First-principles data

transition-state theory on ωB97M-V//r2SCAN+rVV10 gives the reaction F* + RuO4 → RuO4F* (bound by one of its O in the place of that F) on SiO₂ (amorphous, 4.1 surface F per nm²) (10 Pa gas pressure, 1.45 nm² cell) (remark: r2SCAN+rVV10 missed its lab check on sticking probabilities; its electronic state is in doubt; one patch of a glass that a learned potential made; the product can fall back, so it assumes a further step that takes 1 s; the product is barely a minimum; the saddle may be that of another motion; the slab has a lower form; with estimated vibrations) a log10 of the site-normalised net rate (s⁻¹) at 150 °C, parallel reactions not considered of -27.4, a log10 of the site-normalised net rate (s⁻¹) at 250 °C, parallel reactions not considered of -24.5, a log10 of the site-normalised net rate (s⁻¹) at 350 °C, parallel reactions not considered of -22.6 and a log10 of the site-normalised net rate (s⁻¹) at 450 °C, parallel reactions not considered of -21.2. transition-state theory on rev-vdW-DF2//r2SCAN+rVV10 predicts that the reaction Ta(NtBu)(NMe2)3 → Ta(NtBu)(NMe2)2* + NMe2* (Ta(NtBu)(NMe2)3 = (tert-butylimido)tris(dimethylamido)tantalum) at a full inhibitor layer of aniline (bound by aniline → C6H6N* + ½ H2; 2.0 per nm²), less one molecule per cell, on clean W(110) (10 Pa gas pressure, 1.48 nm² cell) (remark: not checked against measurements; an unconfirmed saddle; the product can fall back, so it assumes a further step that takes 1 s; with estimated vibrations) has a log10 of the site-normalised net rate (s⁻¹) at 150 °C, parallel reactions not considered of -0.9, a log10 of the site-normalised net rate (s⁻¹) at 250 °C, parallel reactions not considered of -0.9 and a log10 of the site-normalised net rate (s⁻¹) at 350 °C, parallel reactions not considered of -3.6. transition-state theory on rev-vdW-DF2//r2SCAN+rVV10 gives the reaction [C4H9S]* + HfCp(NMe2)3 → NMe2* + [C4H9S]Hf(C5H5)(NMe2)2 (HfCp(NMe2)3 = (cyclopentadienyl)tris(dimethylamido)hafnium) at a full inhibitor layer of butanethiol (bound by BuSH + OH* → C4H9S* + H2O; 3.3 per nm²) on a-HfO₂ with a surface OH coverage of 6.7 per nm² (10 Pa gas pressure, 1.19 nm² cell) (remark: not checked against measurements; from a constrained structure, not a true saddle; one patch of a glass that a learned potential made; with estimated vibrations) a log10 of the site-normalised net rate (s⁻¹) at 150 °C, parallel reactions not considered of -13.9, a log10 of the site-normalised net rate (s⁻¹) at 250 °C, parallel reactions not considered of -12.0 and a log10 of the site-normalised net rate (s⁻¹) at 350 °C, parallel reactions not considered of -10.6. transition-state theory on ωB97M-V//r2SCAN+rVV10 gives the reaction [C2H3O2]* + Ru(EtCp)(dmpd) → dmpd* + [C2H3O2]Ru(EtCp) (Ru(EtCp)(dmpd) = (2,4-dimethylpentadienyl)(ethylcyclopentadienyl)ruthenium) at a full inhibitor layer of acetic acid (bound by AcOH + NH2* → C2H3O2* + NH3; 4.3 per nm²), less one molecule per cell, on amorphous Si₃N₄ with 4.3×10¹⁴ cm⁻² NH₂ and 4.3×10¹⁴ cm⁻² NH (10 Pa gas pressure, 1.16 nm² cell) (remark: not checked against measurements; from a constrained structure, not a true saddle; its edge-sharing tetrahedra may be unusually reactive; one patch of a glass that a learned potential made; the final products' energy is unknown; the slab has a lower form; with estimated vibrations) a log10 of the site-normalised net rate (s⁻¹) at 150 °C, parallel reactions not considered of -46.9, a log10 of the site-normalised net rate (s⁻¹) at 250 °C, parallel reactions not considered of -38.1 and a log10 of the site-normalised net rate (s⁻¹) at 350 °C, parallel reactions not considered of -32.1. transition-state theory on HSE06-D3(BJ)//r2SCAN+rVV10 predicts that the reaction O-H* + MoCl5 → O-MoCl4* + HCl at a full inhibitor layer of ethanethiol (bound by EtSH + OH* → C2H5S* + H2O; 4.5 per nm²), less one molecule per cell, on a-Al₂O₃ with a surface OH coverage of 7.2 per nm² (10 Pa gas pressure, 1.11 nm² cell) (remark: not checked against measurements; one patch of a glass that a learned potential made; the slab has a lower form; with estimated vibrations) has a log10 of the site-normalised net rate (s⁻¹) at 250 °C, parallel reactions not considered of 4.1, a log10 of the site-normalised net rate (s⁻¹) at 400 °C, parallel reactions not considered of 3.9 and a log10 of the site-normalised net rate (s⁻¹) at 550 °C, parallel reactions not considered of 3.2. transition-state theory on r2SCAN+rVV10 predicts that the reaction [C4H10O3P]H* + Hf(NEtMe)4 → [C4H10O3P]Hf(NEtMe)3* + HNEtMe (Hf(NEtMe)4 = tetrakis(ethylmethylamido)hafnium) at a full inhibitor layer of butylphosphonic acid (bound by BuPO3H2 → PC4H10O3* + ½ H2; 5.7 per nm²), less one molecule per cell, on clean Ru(0001) (10 Pa gas pressure, 1.57 nm² cell) (remark: not checked against measurements; a chelated product may be lower; a higher saddle may lie on the way; a product has no bond to the surface, and might desorb; from a constrained structure, not a true saddle; the reference layer relaxed to a lower form; the separated products may be too high; with estimated vibrations) has a log10 of the site-normalised net rate (s⁻¹) at 150 °C, parallel reactions not considered of -21.1, a log10 of the site-normalised net rate (s⁻¹) at 250 °C, parallel reactions not considered of -18.4 and a log10 of the site-normalised net rate (s⁻¹) at 350 °C, parallel reactions not considered of -16.5. transition-state theory on r2SCAN+rVV10 gives the reaction Mo(PhEt)2 → Mo(PhEt)* + PhEt* (Mo(PhEt)2 = bis(ethylbenzene)molybdenum) at a full inhibitor layer of aniline (bound by aniline → C6H6N* + ½ H2; 4.5 per nm²), less one molecule per cell, on bare TiN(100) (1.78 nm² cell, gas at 10 Pa) (remark: not checked against measurements; a structure isn't fully relaxed; from a constrained structure, not a true saddle; the final products' energy is unknown; with estimated vibrations) a log10 of the site-normalised net rate (s⁻¹) at 150 °C, parallel reactions not considered of -54.7, a log10 of the site-normalised net rate (s⁻¹) at 250 °C, parallel reactions not considered of -44.6 and a log10 of the site-normalised net rate (s⁻¹) at 350 °C, parallel reactions not considered of -37.7. transition-state theory on rev-vdW-DF2//r2SCAN+rVV10 gives the reaction [C2H5O]* + HfCp(NMe2)3 → NMe2* + [C2H5O]Hf(C5H5)(NMe2)2 (HfCp(NMe2)3 = (cyclopentadienyl)tris(dimethylamido)hafnium) at a full inhibitor layer of ethanol (bound by EtOH → C2H5O* + ½ H2; 4.7 per nm²) on bare Cu(111) (1.48 nm² cell, gas at 10 Pa) (remark: not checked against measurements; an unconfirmed saddle; the separated products may be too high; with estimated vibrations) a log10 of the site-normalised net rate (s⁻¹) at 150 °C, parallel reactions not considered of -11.7, a log10 of the site-normalised net rate (s⁻¹) at 250 °C, parallel reactions not considered of -9.9 and a log10 of the site-normalised net rate (s⁻¹) at 350 °C, parallel reactions not considered of -8.7. transition-state theory on rev-vdW-DF2//r2SCAN+rVV10 predicts that the reaction Cl* + Si2H6 → SiH3* + SiH3Cl on Cl-terminated Si₀.₅Ge₀.₅(100)-(2×1) (one Cl per dimer atom) (10 Pa gas pressure, 1.22 nm² cell) (remark: this method missed its lab check on sticking probabilities; a lower, reacted state exists; one random arrangement of the alloy; with estimated vibrations) has a log10 of the site-normalised net rate (s⁻¹) at 150 °C, parallel reactions not considered of -16.9, a log10 of the site-normalised net rate (s⁻¹) at 250 °C, parallel reactions not considered of -13.6, a log10 of the site-normalised net rate (s⁻¹) at 350 °C, parallel reactions not considered of -11.3 and a log10 of the site-normalised net rate (s⁻¹) at 450 °C, parallel reactions not considered of -9.6. transition-state theory on r2SCAN+rVV10 gives the reaction Ru(tmm)(CO)3 → Ru(tmm)(CO)3* (between the inhibitors; Ru(tmm)(CO)3 = tricarbonyl(trimethylenemethane)ruthenium) at a full inhibitor layer of ethanol (bound by EtOH → C2H5O* + ½ H2; 5.9 per nm²) on clean Mo(110) (10 Pa gas pressure, 1.54 nm² cell) (remark: not checked against measurements; from a constrained structure, not a true saddle; the inhibitors move aside, over an unknown barrier; the top may be a constrained point on the way into the layer; with estimated vibrations) a log10 of the site-normalised net rate (s⁻¹) at 150 °C, parallel reactions not considered of -9.0, a log10 of the site-normalised net rate (s⁻¹) at 250 °C, parallel reactions not considered of -7.8 and a log10 of the site-normalised net rate (s⁻¹) at 350 °C, parallel reactions not considered of -6.9. transition-state theory on optB88-vdW//r2SCAN+rVV10 predicts that the reaction [C4H9S]* + Ru(EtCp)2 → EtCp* + [C4H9S]Ru(EtCp) (Ru(EtCp)2 = bis(ethylcyclopentadienyl)ruthenium) at a full inhibitor layer of butanethiol (bound by BuSH + OH* → C4H9S* + H2O; 2.7 per nm²), less one molecule per cell, on amorphous TiO2 with 4.1 OH per nm² (1.46 nm² cell, gas at 10 Pa) (remark: not checked against measurements; a higher saddle may lie on the way; from a constrained structure, not a true saddle; one patch of a glass that a learned potential made; the constraint may raise the top; the products lie above the transition state; with estimated vibrations) has a log10 of the site-normalised net rate (s⁻¹) at 150 °C, parallel reactions not considered of -13.6, a log10 of the site-normalised net rate (s⁻¹) at 250 °C, parallel reactions not considered of -11.2 and a log10 of the site-normalised net rate (s⁻¹) at 350 °C, parallel reactions not considered of -9.7. transition-state theory on r2SCAN+rVV10 gives the reaction HfCl4 → HfCl3* + Cl* at a full inhibitor layer of (dimethylamino)trimethylsilane (bound by SiMe3(NMe2) → SiC5H14N* + ½ H2; 0.9 per nm²) on clean NiSi(010) (Pnma setting, b the shortest axis) (10 Pa gas pressure, 1.13 nm² cell) (remark: not checked against measurements; the product can fall back, so it assumes a further step that takes 1 s; the slab has a lower form; with estimated vibrations) a log10 of the site-normalised net rate (s⁻¹) at 150 °C, parallel reactions not considered of -1.5, a log10 of the site-normalised net rate (s⁻¹) at 250 °C, parallel reactions not considered of -1.1 and a log10 of the site-normalised net rate (s⁻¹) at 350 °C, parallel reactions not considered of -1.2. transition-state theory on rev-vdW-DF2//r2SCAN+rVV10 predicts that the reaction [C4H9O3P]H* + MoCl5 → [C4H9O3P]MoCl4* + HCl at a full inhibitor layer of butylphosphonic acid (bound by BuPO3H2 + OH* → PC4H10O3* + H2O; 1.4 per nm²) on amorphous WO3 with 4.1 OH per nm² (a model of tungsten's native oxide) (1.46 nm² cell, gas at 10 Pa) (remark: not checked against measurements; a chelated product may be lower; no saddle was found; one patch of a glass that a learned potential made; the products lie above the transition state; with estimated vibrations) has a log10 of the site-normalised net rate (s⁻¹) at 250 °C, parallel reactions not considered of -2.0, a log10 of the site-normalised net rate (s⁻¹) at 400 °C, parallel reactions not considered of -1.1 and a log10 of the site-normalised net rate (s⁻¹) at 550 °C, parallel reactions not considered of -0.5. transition-state theory on r2SCAN+rVV10 gives the reaction O-H* + Ru(EtCp)(dmpd) → O-Ru(EtCp)* + Hdmpd (Ru(EtCp)(dmpd) = (2,4-dimethylpentadienyl)(ethylcyclopentadienyl)ruthenium) on a-Ta₂O₅ with a surface OH coverage of 4.7 per nm² (10 Pa gas pressure, 1.27 nm² cell) (remark: this method missed its lab check on sticking probabilities; a lower path may exist; one patch of a glass that a learned potential made; the product can fall back, so it assumes a further step that takes 1 s; the saddle may be that of another motion; the slab has a lower form; with estimated vibrations) a log10 of the site-normalised net rate (s⁻¹) at 150 °C, parallel reactions not considered of -5.5, a log10 of the site-normalised net rate (s⁻¹) at 250 °C, parallel reactions not considered of -4.6, a log10 of the site-normalised net rate (s⁻¹) at 350 °C, parallel reactions not considered of -3.1 and a log10 of the site-normalised net rate (s⁻¹) at 450 °C, parallel reactions not considered of -2.0. transition-state theory on HSE06-D3(BJ)//r2SCAN+rVV10 gives the reaction [C2H3O2]* + MoCl5 → Cl* + [C2H3O2]MoCl4* at a full inhibitor layer of acetic acid (bound by AcOH + OH* → C2H3O2* + H2O; 5.7 per nm²) on wurtzite CoO(0001) with 5.7 bridging OH per nm² (a model of cobalt's native oxide) (1.40 nm² cell, gas at 10 Pa) (remark: not checked against measurements; from a constrained structure, not a true saddle; its electronic state is in doubt; other bonds change too; the adsorbed precursor is ionized, so this holds only at about one per cell; the product can fall back, so it assumes a further step that takes 1 s; with estimated vibrations) a log10 of the site-normalised net rate (s⁻¹) at 250 °C, parallel reactions not considered of -12.4, a log10 of the site-normalised net rate (s⁻¹) at 400 °C, parallel reactions not considered of -12.6 and a log10 of the site-normalised net rate (s⁻¹) at 550 °C, parallel reactions not considered of -12.7. transition-state theory on optB88-vdW//r2SCAN+rVV10 predicts that the reaction Ru(tmm)(CO)3 → C7H5O3Ru* + H* (by C-H scission; Ru(tmm)(CO)3 = tricarbonyl(trimethylenemethane)ruthenium) on OH-terminated disordered RuO₂ layer on Ru(0001) at 3.8 OH/nm², modelling native ruthenium oxide (10 Pa gas pressure, 1.57 nm² cell) (remark: r2SCAN+rVV10 missed its lab check on sticking probabilities; a by-product's leaving isn't counted; includes a change of the surface's moments; its electronic state is in doubt; one patch of a glass that a learned potential made; the adsorbed molecule has a nearly broken bond; the product can fall back, so it assumes a further step that takes 1 s; with estimated vibrations) has a log10 of the site-normalised net rate (s⁻¹) at 150 °C, parallel reactions not considered of -14.2, a log10 of the site-normalised net rate (s⁻¹) at 250 °C, parallel reactions not considered of -14.2, a log10 of the site-normalised net rate (s⁻¹) at 350 °C, parallel reactions not considered of -14.2 and a log10 of the site-normalised net rate (s⁻¹) at 450 °C, parallel reactions not considered of -14.2. transition-state theory on HSE06-D3(BJ)//r2SCAN+rVV10 predicts that the reaction GeH4 → GeH3* + H* (with the H going to the surface's N or O, opening one of the surface's Si-N bonds) on amorphous Si₂N₂O surface model with NH₂, OH and NH groups at respective areal densities of 1.7, 3.4 and 3.4 nm⁻² (10 Pa gas pressure, 1.18 nm² cell) (remark: r2SCAN+rVV10 missed its lab check on sticking probabilities; an unconfirmed saddle; its edge-sharing tetrahedra may be unusually reactive; one patch of a glass that a learned potential made; the product can fall back, so it assumes a further step that takes 1 s; the slab has a lower form; with estimated vibrations) has a log10 of the site-normalised net rate (s⁻¹) at 150 °C, parallel reactions not considered of -15.5, a log10 of the site-normalised net rate (s⁻¹) at 250 °C, parallel reactions not considered of -12.3, a log10 of the site-normalised net rate (s⁻¹) at 350 °C, parallel reactions not considered of -10.7 and a log10 of the site-normalised net rate (s⁻¹) at 450 °C, parallel reactions not considered of -10.8. transition-state theory on optB88-vdW//r2SCAN+rVV10 gives the reaction Mo(CO)6 → Mo(CO)5* + CO on monoclinic ZrO₂(1̄11), hydroxylated (4.5 bridging OH per nm²) (10 Pa gas pressure, 1.33 nm² cell) (remark: r2SCAN+rVV10 missed its lab check on sticking probabilities) a log10 of the site-normalised net rate (s⁻¹) at 150 °C, parallel reactions not considered of -4.8, a log10 of the site-normalised net rate (s⁻¹) at 250 °C, parallel reactions not considered of -4.0, a log10 of the site-normalised net rate (s⁻¹) at 350 °C, parallel reactions not considered of -3.4 and a log10 of the site-normalised net rate (s⁻¹) at 450 °C, parallel reactions not considered of -3.0. transition-state theory on optB88-vdW//r2SCAN+rVV10 predicts that the reaction Ru(dmbd)(CO)3 → Ru(dmbd)(CO)2* + CO (Ru(dmbd)(CO)3 = tricarbonyl(2,3-dimethylbutadiene)ruthenium) on amorphous MoO₃ slab with a surface OH density of 4.1 per nm², modeling the native oxide on molybdenum (10 Pa gas pressure, 1.46 nm² cell) (remark: r2SCAN+rVV10 missed its lab check on sticking probabilities; an approximate top, which may be no true saddle; an electron probably moves on adsorption; its electronic state is in doubt; one patch of a glass that a learned potential made) has a log10 of the site-normalised net rate (s⁻¹) at 150 °C, parallel reactions not considered of -0.4, a log10 of the site-normalised net rate (s⁻¹) at 250 °C, parallel reactions not considered of -0.6, a log10 of the site-normalised net rate (s⁻¹) at 350 °C, parallel reactions not considered of -0.7 and a log10 of the site-normalised net rate (s⁻¹) at 450 °C, parallel reactions not considered of -0.7.